PBEsol ΔSCF on r²SCAN+rVV10 geometries gives a surface Ta atom (bonded to 5 N, and to Br of the adsorbate; 0.5 Å below the adsorbate-free surface's top heavy atom) beside reacted HBr (split into Br (on Ta) and H (on Ta)) on TaN(100) (cubic, clean, distorted) (coverage 0.65 per nm²) (remark: its lab check passed, but had no case like this; the thin slab distorts; the surface is metastable, as it has a lower form; the slab is probably too thin, so it may be 0.4 eV off; other products may be lower) a Ta 4f7/2 relative binding energy (substrate line set to zero) of -0.09 eV.